[PBEsol ΔSCF on r2SCAN+rVV10 geometries] clean Cu(111), surface Cu atom (bonded to H and 9 Cu; level with the adsorbate-free surface's top heavy atom; one of 3 alike) beside the adsorbed product of the step Me* → CH2* + H* (earlier: Me is adsorbed alone), areal coverage of 1.14 per square nanometer (remark: the product may have lower forms): BE(Cu 2p3/2) relative to the Fermi edge with single-line experimental calibration = 932.71 eV, Cu 2p3/2 relative binding energy (substrate line set to zero) = -0.10 eV
[PBEsol ΔSCF on r2SCAN+rVV10 geometries] clean (111) surface of Cu2O, surface Cu atom (bonded to O, and to O of the adsorbate; 0.6 Å below the adsorbate-free surface's top heavy atom) beside reacted CF3COOH (split into C2F3O2 (on Cu) and H (on O)), areal coverage of 0.81 per square nanometer (remark: its lab check passed, but had no case like this; another termination may be more stable; the surface is metastable, as it has a lower form; includes a rearrangement of the slab; its calibration, in a metal, may not carry over; other products may be lower; less sure for a transition metal in a compound): EB(Cu 2p3/2) (adsorbate-free surface E_vac = 0, calibrated to one experimental line) = 937.60 eV